r²SCAN predicts that Sc2Hf3ZrN6 (C2/m) has a bulk resistivity times mean free path along the axis where the product is largest of 12.4 ×10⁻¹⁶ Ω m².